First-principles data

With DFT-LDA, we obtain for SnGe (Iba2) (remark: doubtful: it includes the strain energy of another functional's geometry) a mixing energy relative to Sn and Ge in the Ia-3 structure of 24.33 meV per atom.